First-principles data

Q: What does r²SCAN give for LaCu₃Rh₄O₁₂ (No. 204)?
A: The theoretical minimum vertical gap between the valence and conduction bands is 0.10 eV.

Task: estimate the Boltzmann equation in PET-MAD, on a structure that the potential relaxed and DFT didn't result for SeO₂ (No. 135) (temperature: 300).
Answer: direction-averaged lattice thermal conductivity at 300 K from the phonon BTE with a machine-learning interatomic potential 1.97 W/m·K, phonon thermal conductivity in the direction of highest conductivity at 300 K from Boltzmann transport calculations with an ML potential 3.48 W/m·K, smallest principal value of the MLIP-based BTE lattice thermal conductivity tensor at 300 K 1.21 W/m·K, max/min LTC anisotropy at 300 K (MLIP-BTE) 2.87, average lattice thermal conductivity without isotope scattering at 300 K from the Boltzmann transport equation with a machine-learned interatomic potential 1.98 W/m·K and MLIP-predicted mean relative line width of the phonon modes at 300 K from the Peierls-Boltzmann equation 3.5 %